Calculated properties

Formula; Symmetry; Functional; Result
orthorhombic indium vanadate; -; HSE06; calculated minimum direct band gap 4.71 eV
strontium aluminosilicate (SrAl2Si2O8); C2/c, monoclinic; HSE06; calculated bandgap energy 6.54 eV
Li15Ba2Al2; R-3m, rhombohedral; r2SCAN+rVV10; V/N 23.9 Å3/atom
(001) CaZrMn4Si4 surface; P4/mmm, tetragonal; r2SCAN; vacuum work function 2.17 eV